DFT results

Nb2PtSi2 [P4/mbm], Au(Pt), 1 in 6 by LDA (remark: doubtful: it includes the strain energy of another functional's geometry) => substitution energy 1.48 eV